According to B2GP-PLYP-D3(BJ)//ωB97X-D3(BJ), the gas-phase dissociative electron attachment e⁻ + SnMe3(OPh) → SnMe3 + OPh⁻ (remark: not checked against measurements) has a thermochemical onset at 0 K of 0.77 eV.

At the r2SCAN-D4//ωB97X-D3(BJ) level, the gas-phase dissociative ionization e⁻ + SiMe3(CF3) → SiMe3⁺ + CF3 + 2 e⁻ (remark: not checked against measurements) shows a thermochemical onset at 0 K of 9.99 eV.

At the ωB97M-V//ωB97X-D3(BJ) level, the gas-phase dissociative electron attachment e⁻ + FeMe2 → FeMe⁻ + CH3 (remark: not checked against measurements) shows a thermochemical onset at 0 K of 1.82 eV.

According to CCSD(T)//ωB97X-D3(BJ), the appearance of F⁺ from gaseous PtOF under electron impact (co-products: PtO + 2 e⁻) (remark: not checked against measurements; a ground state's spin is unsure) has a thermochemical onset at 0 K of 21.09 eV.

At the ωB97M-V//ωB97X-D3(BJ) level, the gas-phase dissociative electron attachment e⁻ + BBr3(PMe3) → BBr2(PMe3) + Br⁻ (remark: not checked against measurements) shows a thermochemical onset at 0 K of 0.68 eV.

At the CCSD(T)//ωB97X-D3(BJ) level, the electron-induced dipolar dissociation of gaseous SeOCl into O⁻ and SeCl⁺ (remark: not checked against measurements) shows a thermochemical onset at 0 K of 11.86 eV.

At the ωB97M-V//ωB97X-D3(BJ) level, the electron-induced dipolar dissociation of gaseous SiFCl3 into Cl⁻ and SiFCl2⁺ (remark: not checked against measurements) shows a thermochemical onset at 0 K of 9.33 eV.

At the B2GP-PLYP-D3(BJ)//ωB97X-D3(BJ) level, the appearance of Cl⁺ from gaseous ScCl2I under electron impact (co-products: ScClI + 2 e⁻) (remark: not checked against measurements) shows a thermochemical onset at 0 K of 18.11 eV.

At the ωB97M-V//ωB97X-D3(BJ) level, the gas-phase dissociative electron attachment e⁻ + BH(NMe2) → B(NMe2) + H⁻ (remark: not checked against measurements) shows a thermochemical onset at 0 K of 2.10 eV.

According to B2GP-PLYP-D3(BJ)//ωB97X-D3(BJ), the dissociative attachment of a free electron to FeI2(CO)3 (gas phase, products FeI(CO)3⁻ and I) (remark: not checked against measurements; a ground state's spin is unsure; spin-contaminated) has a thermochemical onset at 0 K of -1.22 eV.

According to CCSD(T)//ωB97X-D3(BJ), the gas-phase dissociative ionization e⁻ + Si(NHSiMe3) → Si + NHSiMe3⁺ (rearranged) + 2 e⁻ (remark: not checked against measurements) has a thermochemical onset at 0 K of 10.27 eV.

At the CCSD(T)//ωB97X-D3(BJ) level, neutral loss of NO on electron ionization of gaseous Ir(CO)2(NO) (products: Ir(CO)2⁺ + NO + 2 e⁻) (remark: not checked against measurements; a large triples correction; a ground state's spin is unsure) shows a thermochemical onset at 0 K of 10.55 eV.